Simulation summary

WPt14Pd (P4/mmm), neutral Pt vacancy (site 1 of 5), 32-atom cell by r²SCAN -> mean radial displacement of the defect's first coordination shell (positive outward) -0.056 Å, largest displacement of a host atom 0.056 Å
La2CoCuC (P4/mmm), Pt substituting for Cu, 1 in 6 by WC (remark: doubtful: it includes the strain energy of another functional's geometry) -> substitutional energy -1.84 eV
(101) Sc5Cu4Al surface (P4/mmm, no. 123), 12.6 Å film by PET-MAD-S 1.6 (machine-learned potential) -> surface energy γ 1.78 J m⁻²
(010) MnOF2 surface (P21/c, no. 14), 4.9 Å film by PBEsol+DMFT -> largest long-lived d-shell local moment in the paramagnetic state 4.616 Bohr magnetons, largest unscreened (instantaneous) d-shell local moment 4.662 Bohr magnetons
MnFe8Co3Ni4 (P4mm, no. 99) by PET-OMat-S (machine-learned potential) -> bulk modulus 134 GPa
EuAuZn2Ge (Fmm2) by MACE-MPA-0 (machine-learned potential) -> bulk modulus 67 GPa
Zr3TiO8 (Fmm2), Bi substituting for Zr (4-fold site), 1 in 6 by r²SCAN -> theoretical largest gap near EF 2.338 eV, theoretical E_LUMO − E_HOMO 0.261 eV
tetradymite-type Sb2SeTe2 (R-3m, no. 166), W at the Sb position (WSb), 1 in 14 by SOGGA (remark: doubtful: the moment doesn't fit the electron count, so bands are partly filled on this k-mesh) -> total magnetization of the cell 2.751 Bohr magnetons, highest spin moment of any atom 1.588 Bohr magnetons
Pt4Pd5Zn (Pmmm) by HSE -> theoretical bandgap energy 0.00 eV
In2Ga6N7As (P3m1, no. 156), neutral missing In atom (VIn) (site 1 of 2), 48-atom cell by HSE (remark: doubtful: the moment doesn't fit the electron count, so bands are partly filled on this k-mesh) -> theoretical E_LUMO − E_HOMO 0.000 eV, total magnetization of the cell 2 Bohr magnetons, highest spin moment of any atom 0.499 Bohr magnetons
φ-AgIn2, Au at the Ag position (AuAg), 1 in 8 by rMS-RPBEl (remark: doubtful: it includes the strain energy of another functional's geometry) -> substitutional energy -0.45 eV
(11-20) LuAgTe2 surface (P-3m1, no. 164), 10.6 Å film by HSE12s -> theoretical smallest direct gap 1.671 eV
PdCo2NiGe2 (P3m1), (11-20) surface, 6.0 Å film by r²SCAN (remark: doubtful) -> work function φ 4.69 eV
(11-20) ZrV3C4 surface (R-3m, no. 166), 7.5 Å film by vdW-DF3-opt1 -> work function φ 4.00 eV
wurtzite MgSe (P63mc, no. 186), Ir at the Mg position (IrMg), 1 in 36 by mBEEF -> total magnetization of the cell 2.994 Bohr magnetons, highest spin moment of any atom 1.822 Bohr magnetons
Ba2CdP2 (Cmc21, no. 36) by r²SCAN -> mean atomic volume 30.8 Å3/atom